C5Ti8 (#166), uniaxial [0001] strain of -0.75% / PET-OMAD-S (machine-learned potential) / average volume per atom: 12.0 A^3/atom